crystal  symmetry  system  lab value  functional  remark  result
FrNaTe  P4/nmm  -  -  r2SCAN meta-GGA  -  mean electronic relative permittivity 4.155; long-wavelength refractive index (mean over directions) 2.038; birefringence (extraordinary less ordinary index) -0.023
B2LiMg2N4Na  C222  -  -  r2SCAN meta-GGA  -  mean electronic relative permittivity 2.960; long-wavelength refractive index (mean over directions) 1.721
CdInLiSe3  Cm  -1.2% biaxial strain in the (001) plane  -  DFT (PBEsol)  doubtful  mean electronic relative permittivity 6.647; long-wavelength refractive index (mean over directions) 2.578
CsIrTe2  P-3m1  -  -  AK13  -  mean electronic relative permittivity 9.254; long-wavelength refractive index (mean over directions) 3.042
AgAlS2  P3m1  -  AgAlS2 (chalcopyrite, I-42d): refractive index = 2.3  HLE16  -  mean electronic relative permittivity 5.606; long-wavelength refractive index (mean over directions) 2.368
layered LiNbO2  -  -2% uniaxial strain along [11-20]  -  AM05  -  mean electronic relative permittivity 8.448; long-wavelength refractive index (mean over directions) 2.907
CdF6Si  Fm-3m  at 16 GPa  -  DFT-LDA  -  mean electronic relative permittivity 2.014; long-wavelength refractive index (mean over directions) 1.419; birefringence (extraordinary less ordinary index) 0.000
AuBaCaP  F-43m  -  -  DFT (PBEsol)  doubtful  mean electronic relative permittivity 23.45; mean lattice thermal conductivity at 300 K 0.803 W/(m K); mean lattice thermal conductivity at 300 K with a single isotope of each element 0.804 W/(m K); long-wavelength refractive index (mean over directions) 4.843